First-principles data

Calculations on the Ba/Ge(111) contact with r2SCAN yield an areal energy density of the interface of -1.54 J m-2.
With r2SCAN, we obtain for the In/Si(001) contact an areal energy density of the interface of 0.665 J m-2.
With r2SCAN, we obtain for the TiGe2/BeTe(001) contact an areal energy density of the interface of 0.957 J m-2.
With r2SCAN, we obtain for the Ag/Cu metal–metal heterointerface an excess energy per unit interface area of 0.433 J m-2 and an interfacial work of separation of 2.04 J m-2.
Calculations on the CoSi2/GaP(001) contact with r2SCAN yield an areal energy density of the interface of 1.20 J m-2.
With r2SCAN, we obtain for the TiAl/BAs(110) contact an areal energy density of the interface of 0.742 J m-2.
Calculations on the La/InAlAs2(001) contact with r2SCAN yield an areal energy density of the interface of -3.50 J m-2.
Calculations on the TiAl/BeTe(001) contact with r2SCAN yield an areal energy density of the interface of 0.725 J m-2.
Calculations on the Sc3Si5/ZnTe(110) contact with r2SCAN yield an areal energy density of the interface of 0.384 J m-2.
With r2SCAN, we obtain for the Na/Ge(110) contact an areal energy density of the interface of 0.0543 J m-2.
With r2SCAN, we obtain for the Ga/SiGe(001) contact an areal energy density of the interface of 0.692 J m-2.
With r2SCAN, we obtain for the Gd3Si5/AlGaSb2(110) contact an areal energy density of the interface of -0.172 J m-2.
With r2SCAN, we obtain for the α-FeSi2/Si(111) contact an areal energy density of the interface of 1.39 J m-2.
Calculations on the K/GaP(110) contact with r2SCAN yield an areal energy density of the interface of 0.0431 J m-2.
With r2SCAN, we obtain for the TiN/Cd2SeTe(110) contact an areal energy density of the interface of 1.63 J m-2.
With r2SCAN, we obtain for the Ti/ZnTe(001) contact an areal energy density of the interface of 0.163 J m-2.
Calculations on the NiSb/BP(110) contact with r2SCAN yield an areal energy density of the interface of 1.51 J m-2.
Calculations on the IrO2/Si(001) contact with r2SCAN yield an areal energy density of the interface of -4.37 J m-2.
Calculations on the Ba/Cd2SeTe(001) contact with r2SCAN yield an areal energy density of the interface of -4.68 J m-2.
With r2SCAN, we obtain for the Pd2Si/BP(001) contact an areal energy density of the interface of 1.06 J m-2.
With r2SCAN, we obtain for the Ti2AlN/ZnTe(001) contact an areal energy density of the interface of -0.374 J m-2.
With r2SCAN, we obtain for the WSi2/SiGe(001) contact an areal energy density of the interface of 1.67 J m-2.
With r2SCAN, we obtain for Mo on CdS(0001) an areal energy density of the interface of 0.830 J m-2.
With r2SCAN, we obtain for the Nb/InP(110) contact an areal energy density of the interface of -0.686 J m-2.